h-boron nitride, complex formed by a beryllium-on-boron substitution and a silicon-on-boron substitution, at the measured lattice, charge +1, spin 1/2, about C1 symmetry, nucleus: B with 3 N at 1.43 to 1.45 Å, 1.45 Å from the atom with the most spin
functional: HSE
remark: in a test radical the isotropic part was over 25% off the all-electron value
isotropic hyperfine parameter a for ¹¹B: -19.6 MHz
b(¹¹B) (A∥ = a + 2b): 3.15 MHz